- Si(110), with one H on each top Si atom, after replacing 9.6 H per nm² by Br, removal of one surface atom as SiBr(g), 1.25 nm² cell: HSE06//r²SCAN+rVV10 (remark: not checked against measurements; a rebuilt layer, which a real surface needn't reach; an upper bound) energy of removal at the most favourable site found, using surface ligands where any are needed 4.98 eV
- InGaZnO4 (IGZO) in P2/m, #10, vacancy–H defect pair (Va_In–H_i), Ga and Zn ordered in rows, charge -1, spin 1/2, on the In site with 6 O at a mean 2.19 Å, about Cs symmetry, nucleus: In with 6 O at 2.10 to 2.27 Å, 2.23 Å from the atom with the most spin, mean of 2 alike: PBEsol on HSE06 geometries (remark: the isotropic part lacks core polarization) A_iso(¹¹⁵In) -84.1 MHz, b(¹¹⁵In) (A∥ = a + 2b) -1.57 MHz
- Ge (germanium) in Fd-3m, #227, Al substituting for Ge at the (111) coherent twin boundary, q = 0, incl. its charge carrier as under heavy doping, this site minus the bulk site: r²SCAN (VASP) (remark: not checked against measurements) segregation energy in a hexagonally stacked layer 1.2 Å from the fault centre -0.009 eV, site energy ΔE in a cubic (ABC) stacking environment, 2.1 Å from the central plane of the planar defect -0.007 eV, site energy ΔE in a cubic (ABC) stacking environment, 4.5 Å from the central plane of the planar defect -0.006 eV, site energy ΔE in a cubic (ABC) stacking environment, 5.3 Å from the central plane of the planar defect -0.001 eV
- gas-phase dissociation ReO2Me⁻ → ReO2 + CH3⁻: ωB97M-V//ωB97X-D3(BJ) (remark: not checked against measurements) D(0 K) 5.59 eV
- a-Ga-Zn-O (cation ratio Ga:Zn = 1:5), Zn atom (with a share of the trapped electrons; neighbours O at 2.07, 2.17 and 2.21 Å; H at 1.74 Å; nearest metal Zn at 2.43 Å; 1.69 Å from the defect) at an O vacancy holding one H (charge -1; as H on metal; the missing O was bonded to 4 Zn; nearest metals Zn at 1.7 Å, Zn at 2.1 Å, Zn at 2.2 Å, Zn at 2.7 Å and Ga at 3.1 Å): r2SCAN (remark: a learned potential made the glass; it may ionize in a larger cell; metals trap two of the electrons, and in HSE06 such forms are almost never as stable as charge +1) gain ΔN_s in sphere-integrated s-state occupation, referenced to the same atom in the defect-free system 0.06
- H2 adsorbed on bare Rh(111), coverage 1.01 per nm², intact: rev-vdW-DF2 (remark: partly dissociated, with a bond stretched by over 18%; at best metastable, as a reacted form is lower in r2SCAN+rVV10) min. d(H–Rh), adsorbate H to surface Rh 1.67 Å
- monoclinic zirconium dioxide, Rh at the Zr position (Rh_Zr), charge -1, atom: Zr with 7 O at 2.06 to 2.30 Å, 3.6 Å from the defect: PBEsol ΔSCF on r²SCAN geometries (remark: such values missed their lab check, which had only other elements) ΔBE(Zr 3d) vs. defect-free bulk -0.41 eV
- the gas-phase dissociative ionization e⁻ + RuCpH(CO)2 → RuCpH(CO)⁺ + CO + 2 e⁻: ωB97M-V//ωB97X-D3(BJ) (remark: not checked against measurements; far from the other functionals) thermochemical onset at 0 K 9.55 eV
- O vacancy in the interface region of SiO2 on Si(001), model 2, 2.5 Å from interface 1 in a-SiO2, coordinated by 2 Si: HSE06 (remark: one site in one model; shallow levels aren't counted) charge state of lowest formation energy over the whole Si band gap 0.00 e
- vacant O site near the interface of SiO2 on 4H-SiC (0001) and (000-1), 3.1 Å into the amorphous SiO2 from interface 1, the Si face, (0001), of 4H-SiC against SiO2, total charge 0, reaction: Si-Si + H2 → Si-H + H-Si: HSE06 (remark: one path at one site in one model; not checked against measurements) initial-state energy on the reaction path, measured from the bare neutral site and isolated H2 0.68 eV, apparent activation energy relative to the separated neutral site and gas-phase H2 2.42 eV, E_FS − E(site⁰) − E(H2, gas) -0.13 eV
- O interstitial in amorphous In-Ga-O (In:Ga = 1:1), at a site where it rests at charge 0 as a peroxide ion, with O bonded to In at 2.24 Å, In at 2.39 Å, In at 2.63 Å, and O bonded to In at 2.13 Å, In at 2.17 Å, Ga at 2.34 Å: HISS (remark: a learned potential made the glass; not checked against measurements, and a related check on crystals missed; one site in one model) charge-state transition level (2-/0) under the CBM 1.46 eV, charge-state transition level (2-/0) referenced to the VBM 2.11 eV
- gaseous Sn(CF3)⁻, triplet, anion of: (trifluoromethyl)tin: ωB97X-D3(BJ) Hirshfeld partial charge on tin -0.52 e, Hirshfeld charge of the trifluoromethyl group -0.48 e, Hirshfeld spin density on Sn 1.86, Hirshfeld spin density on the CF3 group 0.14
- the gas-phase dissociation GaMe2(NH3)⁺ → GaMe(NH3)⁺ + CH3: ωB97M-V//ωB97X-D3(BJ) (remark: not checked against measurements) D(0 K) 3.41 eV
- MAX-phase Zr2InN, geometry optimized at the r²SCAN level: PBEsol + Boltzmann transport with a constant relaxation time (remark: the same calculation in r2SCAN missed its lab check on Hall coefficients for a constant mean free path) low-field ordinary Hall constant at 295 K for a field applied along the a direction (positive if hole-like) -8.71 ×10⁻¹⁰ m³/C, ordinary part of the weak-field Hall coefficient at 295 K for H//c (R_H < 0 if electron-like) -6.60 ×10⁻¹⁰ m³/C, directional mean of the ordinary Hall coefficient for ω_cτ ≪ 1 at 295 K (R_H < 0 for electrons) -8.01 ×10⁻¹⁰ m³/C
- aqueous equilibrium [Ce(H2O)9]⁴⁺ + C3H2O4²⁻ ⇌ [Ce(C3H3O4)(OH)(H2O)6]²⁺ + 2 H2O, ligand, in any protonation state: malonate: r²SCAN-D4/SMD//B3LYP-D4 with no outer waters (remark: the same calculation in ωB97M-V/SMD missed its lab check; the method's mean absolute error on like measurements is 8.8 log units) log K for binding at 25 °C 29.0
- alpha-quartz silica in P3221, #154, Ag interstitial (Ag_i), total magnetic moment 0 μB for q = +1 and 1 μB for q = 0: HISS (remark: one charge is never the lowest (negative U); such values missed their lab check) vertical emission energy for radiative capture of an electron by the defect in charge state +1 0.50 eV, vertical absorption energy for exciting an electron from the defect at charge 0 to the conduction band 4.41 eV, classical (Franck-Condon) emission energy for radiative hole capture at charge 0 4.57 eV, vertical absorption energy for exciting a valence band electron to the defect at charge +1 8.48 eV
- aq. HO2⁻ oxidation of SiF3-SnH3 (Si-Sn bond, cluster model for SiGeSn), 3 further explicit waters, etchant at 1 mol/L, a second alternative to the lowest path found, multistep oxidation: ωB97M-V/SMD//B3LYP-D4 (remark: this method missed its lab check; rough, as a constrained structure stands in for a saddle) maximum Gibbs energy rise from the reactants or any minimum to a later transition state at 25 °C 42.1 kJ/mol
- clean Ir(111) surface, B atom (bonded to 3 H, and to 3 Ir of the surface) of intact adsorbed BH3, coverage 0.98 × 10¹⁴ cm⁻²: RPBE ΔSCF on r²SCAN+rVV10 geometries (remark: not checked against measurements; at best metastable, as a reacted form is lower) ΔE_B(B 1s) relative to B bound to 3 H in BH3(g), with the adsorbate-free work function φ added to the Fermi-referenced E_B -3.43 eV
- reaction Ru(Me-amd)2(CO)2* + H* → Ru(Me-amd)(CO)2* + HMe-amd* on Ru(10-11), HMe-amd: N,N'-dimethylacetamidine, Me-amd: N,N'-dimethylacetamidinate: rev-vdW-DF2 (remark: this method missed its lab check; the saddle is only one stage's, and another may be higher; DFT didn't follow the whole path) reaction barrier referenced to the separately adsorbed reactants 1.76 eV
- gaseous SiH(NiPr2), name: (diisopropylamido)hydridosilicon: ωB97M-V without VV10//ωB97X-D3(BJ) (remark: not checked against measurements) mean static electronic polarisability 17.3 Å^3
- amorphous Al2O3 film surface with an areal OH density of 7.2/nm², reaction AlMe3 → AlMe2* + Me* (AlMe3 = trimethylaluminium) at a full inhibitor layer of bis(dimethylamino)dimethylsilane (bound by SiMe2(NMe2)2 + H* → SiC4H12N* + C2H7N; 1.8 per nm²), 1.11 nm² periodic slab, gas held at 10 Pa: transition-state theory on ωB97M-V//r²SCAN+rVV10 (remark: not checked against measurements; from a constrained structure, not a true saddle; one patch of a glass that a learned potential made; the product can fall back, so it assumes a further step that takes 1 s; the slab has a lower form; the true top may be higher; with estimated vibrations) log10 of the net turnover frequency in s⁻¹ at 150 °C, neglecting competing reactions -11.4, log10 of the net turnover frequency in s⁻¹ at 250 °C, neglecting competing reactions -9.3, log10 of the net turnover frequency in s⁻¹ at 350 °C, neglecting competing reactions -9.9
- gas-phase reaction Al(Me-amd)I2 → Al(CH3NC(CH3)NCH2)I2 + H, Me-amd: N,N'-dimethylacetamidinate: ωB97M(2)//PBE0-D3(BJ) (remark: not checked against measurements) ΔH_rxn at 298 K 376.7 kJ/mol
- fluorinated m-HfO2(-111) with 18.3 F/nm², ligand transfer F* + B(CH3)3 → CH3* + BF(CH3)2, which hands CH3 to a top Hf atom (originally bonded to 5 F and 3 O), A = 1.31 nm² per surface cell: RPBE//r²SCAN+rVV10 (remark: not checked against measurements; the starting site has a lower form; the surface is metastable, as it has a lower form) adsorption energy before reaction (negative if bound) 0.29 eV, ΔE_r from isolated reactants to desorbed products 0.88 eV, reaction energy with products still adsorbed, relative to the separated reactants 1.64 eV, ΔE_des of the gaseous product -0.77 eV
- Co(0001) slab carrying a complete H adlayer in the fcc hollows, reaction SiMe3(NMe2) → C5H14NSi* + H* (by C-H scission; SiMe3(NMe2) = (dimethylamino)trimethylsilane), slab cell with a surface area of 0.84 nm²: rev-vdW-DF2//r²SCAN+rVV10 (remark: r2SCAN+rVV10 missed its lab check on barriers) activation energy E_a referenced to the adsorbed state 1.87 eV, apparent barrier (transition state vs. separated reactants) 1.29 eV